DFT results

At the DFT (PBEsol) level, the band of the antisymmetric Mo-F stretch of F bonded to Mo (mixed with the torsion of NH2 bonded to Si; the lower in wavenumber of 2 such; one mode per cell) at the reacting site after the step N-MoF5* + NH3 → N-MoF4(NH2)* + HF (earlier: MoF6 binds at N-H and loses F as HF; one surface proton had also moved) on β-Si3N4(0001) with 6.0 NH2/nm² and 6.0 NH/nm² (cell area 1.5 nm²) (remark: not checked against measurements; the product may have lower forms; less sure, as it couples to atoms that were held) shows an infrared intensity per cell for polarization perpendicular to the surface of 1.6 km/mol. At the DFT (PBEsol) level, the band of the skeletal bend at CH bonded to two C and Ru (mixed with the antisymmetric Ru-C stretch of CH bonded to two C and Ru; one mode per cell) at the reacting site after the step O-H* + Ru(EtCp)(dmpd) → O-Ru(EtCp)* + Hdmpd (dmpd = 2,4-dimethylpentadienyl) on alpha-cristobalite SiO2 (101) surface carrying 4.9 × 10¹⁴ single silanols/cm² (cell area 1.6 nm²) (remark: not checked against measurements; the product may have lower forms; rough, from few k-points) shows an integrated IR absorption intensity per cell, summed over both in-plane polarisations of 0.5 km/mol. According to r2SCAN+rVV10, the band of the bend of SiH bonded to Ge and two Si (2 modes per cell) at the reacting site after the step Si2H6(g) → Si2H5* + H* (at two bonded surface atoms (bare Ge and bare Ge)) on otherwise hydrogen-terminated Si(110) surface (cell area 1.3 nm²) (remark: not checked against measurements; this method's intensities are noisy on Si and Ge, and weak ones by twofold or more; the product may have lower forms) has an infrared intensity per cell for polarization perpendicular to the surface of 1.2 km/mol. According to DFT (PBEsol), the band of the skeletal bend at Hf bonded to F and six O (mixed with the skeletal bend at W bonded to five F and two O; the 2nd highest in wavenumber of 4 such; one mode per cell) at the reacting site after the step O-H* + WF6 → O-WF5* + HF on hydroxylated (-111) face of monoclinic-phase HfO2 with singly coordinated OH at 2.3 nm⁻² and bridging OH at 2.3 nm⁻² (cell area 1.3 nm²) (remark: not checked against measurements; the product may have lower forms) has an infrared intensity per cell for polarization perpendicular to the surface of 1.5 km/mol. According to rev-vdW-DF2, the band of the bend of GeH bonded to three Ge (2 modes per cell) at the reacting site before the step SiH2Cl2(g) → SiHCl2* + H* (at two bonded surface atoms (bare Ge and bare Ge)) on otherwise hydrogen-terminated Ge(110) surface (cell area 1.4 nm²) (remark: not checked against measurements) has an infrared intensity per cell for polarization perpendicular to the surface of 1.7 km/mol. At the DFT (PBEsol) level, the band of the antisymmetric Si-C stretch of CH3 bonded to Si (mixed with the rock of CH3 bonded to Si; 2 modes per cell) at the reacting site after the step Si-H* + SiMe3(NMe2) → Si-SiMe3* + HNMe2 on (0001)-oriented SiC (4H polytype) with one hydrogen atom bonded to each uppermost silicon atom (cell area 1.0 nm²) (remark: not checked against measurements; the product may have lower forms) shows an infrared intensity per cell for polarization perpendicular to the surface of 0.0 km/mol. According to DFT (PBEsol), the band of the symmetric C-H stretch of CH3 bonded to Al and Si (one mode per cell) at the reacting site after the step SiMe3(NMe2) → SiMe3* + NMe2* on bare AlN(10-10) (0.9 nm² cell) (remark: not checked against measurements; the product may have lower forms) has an infrared intensity per cell for polarization perpendicular to the surface of 2.6 km/mol. At the DFT (PBEsol) level, the band of the scissor of OH2 bonded to Zr (3 modes per cell) on hydroxylated m-ZrO2(-111) with 2.3 terminal OH, 2.3 bridging OH and 2.3 adsorbed H2O per nm² (cell area 1.3 nm²) (remark: not checked against measurements; rough, from few k-points) shows an integrated IR absorption intensity per cell, summed over both in-plane polarisations of 230 km/mol. According to DFT (PBEsol), the band of the O-H stretch of hydrogen-bonded OH bonded to two Al and Hf (2 modes per cell) at the reacting site after the step O-H* + HfI4 → O-HfI3* + HI on hydroxylated α-Al2O3(0001) (15.3 bridging OH/nm²) (cell area 1.4 nm²) (remark: not checked against measurements; the product may have lower forms; rough, from few k-points) has an integrated IR absorption intensity per cell, summed over both in-plane polarisations of 2000 km/mol. According to r2SCAN+rVV10, the band of the less bonded N-H stretch of hydrogen-bonded NH2 bonded to Ga (3 modes per cell) on GaN(0001), with NH2 on three in four of the top Ga atoms and NH3 on the rest (1.0 nm² cell) (remark: not checked against measurements; the slab has an unscreened polarization field) has an infrared intensity per cell for polarization perpendicular to the surface of 0.0 km/mol. At the DFT (PBEsol) level, the band of the Ge-Cl stretch of Cl bonded to Ge (4 modes per cell) on Cl-terminated Si0.5Ge0.5(100)-(2×1) (one Cl per dimer atom) (cell area 1.2 nm²) (remark: not checked against measurements; one random arrangement of the alloy) shows an infrared intensity per cell for polarization perpendicular to the surface of 21 km/mol. According to rev-vdW-DF2, the band of the skeletal bend at Si bonded to three C and O (mixed with the skeletal bend at In bonded to six O; the lower in wavenumber of 2 such; one mode per cell) at the reacting site after the step O-H* + SiMe3(NMe2) → O-SiMe3* + HNMe2 on hydroxylated bixbyite In2O3(111), with 3.4 bridging OH per nm² (1.8 nm² cell) (remark: not checked against measurements; the product may have lower forms; less sure, as it couples to atoms that were held) has an infrared intensity per cell for polarization perpendicular to the surface of 1.6 km/mol.